DFT results

r2SCAN gives the Si-terminated CoSi2(111)/Ru(0001) coincidence interface containing interstitial H (one solute atom per 0.86 nm², matched at 7:13 surface cells, rotated by 5.2°, Ru strained by 2% and 2%) (remark: not checked against measurements; an idealized interface, with no sites tried inside the Ru; the conductor would break within itself first) a free-surface segregation energy from an interstitial site in bulk CoSi2 (negative if bound) (solute on the Ru fracture surface) of -1.61 eV.